Rb4Au3Br (space group Im-3m), gap: G0W0, wavelength: 589, thickness: 500
functional: r2SCAN with spin-orbit coupling, by independent particles and with the shift to G0W0's gap, at long wavelengths
independent-particle refractive index with SOC in the long-wavelength limit: 2.10
long-wavelength birefringence in the independent-particle approximation with spin-orbit coupling: 0.000